Simulation summary

1. Th<sub>3</sub>Pd<sub>3</sub>Sb<sub>4</sub> (I-43d, No. 220): PBE enthalpy of formation -1.04 eV per atom
2. Li<sub>2</sub>EuAu<sub>2</sub> (P-3m1, No. 164): PBE enthalpy of formation -0.49 eV per atom